zirconium germanate in #31 was studied in PET-OMat-S (machine-learned potential), where its lowest zone-center optical phonon frequency (negative if imaginary) equals 106.8 1/cm, its mean κ_lat (T = 300 K) equals 7.602 W/m·K and its mean phonon thermal conductivity κph at 300 K, excluding phonon-isotope scattering equals 7.701 W/m·K.
Within HISS+SOC, Ba3S2Se in #164 (at the lattice parameters of Pb3S2Se) is found to have a calculated Eg^dir of 2.509 eV.
CsK2I3 in #164 was studied in HSE06, where its lowest zone-center optical phonon frequency (negative if imaginary) equals 34.95 1/cm.
Within HSE06, Y2PtZn in #123 is found to have a calculated band gap Eg of 0.00 eV.
Within PBEsol, Ti2MoNi in #123 is found to have a bulk modulus of 175 GPa.
In2TeSe in Cm was studied in HSE06+D3, where its calculated Eg^dir equals 1.629 eV.
Within MACE-MPA-0 (machine-learned potential), Pb6HgSe3Te4 in #160 is found to have a ΔHf of -0.30 eV atom⁻¹.
ordered Ba0.5Ca0.5InAlTe4 in #89 (ε_biax = -1% in the (001) plane) was studied in r2SCAN, where its mean atomic volume equals 35.4 Å³/atom.
Within rev-vdW-DF2, Y3Au2Ga in #123 is found to have a calculated band gap Eg of 0.00 eV.
Within PBEsol, RbZnP in #129 is found to have a C44 of 11.75 GPa, a Poisson's ratio (Hill) of 0.219, a longitudinal sound velocity vl (polycrystalline) of 3.377 km/s, a polycrystalline transverse sound velocity of 2.026 km/s and a Debye temperature from elastic constants of 233.0 K.
LaSc2RhZn2 in #107 was studied in PET-MAD-S 1.6 (machine-learned potential), where its mean atomic volume equals 20.2 Å³/atom.
Ga4BAs5 in I-4m2 was studied in GFN1-xTB (tight binding), where its mean atomic volume equals 21.6 Å³/atom.
Cu2ZnI4 in #121 (+1% strain applied along the [100] axis) was studied in G0W0+BSE, where its n_BSE(589 nm) equals 2.508.
delafossite PdCoO2 was studied in SG4, where its D(E) averaged from about 0.2 eV below to about 0.2 eV above EF equals 0.185 states/eV per atom and its average vF equals 4.597 10⁵ m/s.
InAl2PAs2 in I-4m2 (at 1 GPa) was studied in PBEsol, where its mean atomic volume equals 23.3 Å³/atom.
rock-salt gallium nitride in #225 was studied in r2SCAN, where its theoretical density equals 7.417 g/cm^3, its mean NN distance equals 2.108 Å, its unit-cell parameter a equals 4.217 Å and its minimum nearest-neighbour distance for Ga equals 2.108 Å. Measurements on GaN (zincblende, wurtzite) find a density of 6.1 g/cm³ (300 K).
Rb2CaZnF6 in #225 was studied in PBEsol, where its me* equals 0.49 mₑ.
Within r2SCAN, GaAlNP in #31 is found to have a lowest zone-center optical phonon frequency (negative if imaginary) of 104.3 1/cm.
lithium niobite in #160 was studied in PBEsol, where its lowest zone-center optical phonon frequency (negative if imaginary) equals 197.6 1/cm, its average electronic part of the relative permittivity equals 8.441, its mean κ_lat (T = 300 K) equals 24.07 W/m·K, its phonon thermal conductivity κph in the plane normal to c at 300 K equals 32.22 W/m·K, its κph ∥ c at 300 K equals 7.780 W/m·K and its mean phonon thermal conductivity κph at 300 K, excluding phonon-isotope scattering equals 24.35 W/m·K.
Within LAK, Mg2PtAg in #123 is found to have a calculated band gap Eg of 0.00 eV.
Within SevenNet-0 (machine-learned potential), Mn3Co in #194 is found to have a ΔHf of -0.06 eV atom⁻¹.
L21 MnCo2Ge (-4.5% equibiaxial strain in (001), other strain components zero) was studied in PBEsol, where its D(E) averaged from about 0.2 eV below to about 0.2 eV above EF equals 0.367 states/eV per atom, its average vF equals 4.468 10⁵ m/s, its near-EF spin polarization equals 53.34 %, its largest single-site spin moment (m_max) equals 2.873 μ_B, its elastic strain energy equals 80.28 meV atom⁻¹ and its direction-averaged in-plane stress σip (positive for tension) equals -28.24 GPa. As measured, unstrained MnCo2Ge (L21, Fm-3m) has an ordered moment of 3.6 μB (for Mn).
Cs2NaIrCl6 in #225 was studied in r2SCAN+D3(BJ), where its lowest zone-center optical phonon frequency (negative if imaginary) equals 55.52 1/cm, its average electronic part of the relative permittivity equals 3.128, its long-wavelength refractive index n∞ averaged over polarisation directions equals 1.769 and its Δn (ne − no) equals 0.000.
Within r2SCAN, pyrochlore Lu2Ti2O7 in Fd-3m (-0.5% uniaxial strain along [001]) is found to have an average electronic part of the relative permittivity of 5.474, a long-wavelength refractive index n∞ averaged over polarisation directions of 2.340 and a Δn (ne − no) of -0.006.
indium phosphate in #141 was studied in HSE06+BSE, where its n_BSE(589 nm) equals 1.838. In experiments on InPO4 (orthorhombic, Cmcm), the refractive index is 1.608 (least principal value).
Cd3SeSTe in #20 was studied in revPBE0, where its GH equals 16.29 GPa, its aggregate Young's modulus Y (VRH) equals 43.72 GPa, its highest zone-center phonon frequency of the computed cell equals 257.2 1/cm, its mixing energy relative to Cd3Se2Te and Cd3S2Te in the I-4m2 structure equals 0.769 meV atom⁻¹, its Poisson's ratio (Hill) equals 0.342 and its longitudinal sound velocity vl (polycrystalline) equals 3.592 km/s.
Within mBEEF, Nb3Mo4 in R-3m is found to have a D(E) averaged from about 0.2 eV below to about 0.2 eV above EF of 0.510 states/eV per atom.
TiTaNb4N6 in #187 was studied in PET-MAD-S 1.6 (machine-learned potential), where its lowest zone-center optical phonon frequency (negative if imaginary) equals 83.60 1/cm.
BeCd3S2Te2 in Cm was studied in r2SCAN50, where its calculated Eg^dir equals 3.927 eV.
Ca2PbBr6 in #12 (+2.4% equibiaxial strain in (001), other strain components zero) was studied in r2SCAN+D3(BJ) (remark: without LO-TO splitting), where its highest Γ-point phonon frequency equals 222 1/cm.
Within rev-vdW-DF2, Cu2GaBS4 in #82 (+4.5% strain applied along the [100] axis) is found to have an elastic strain energy of 8.262 meV atom⁻¹ and a σ (uniaxial, tension positive) of 3.705 GPa.
Ba3SrTa2O9 in P-3m1 (+2.4% biaxial strain in the (10-10) plane, other dimensions held) was studied in r2SCAN (remark: without LO-TO splitting), where its highest Γ-point phonon frequency equals 811 1/cm.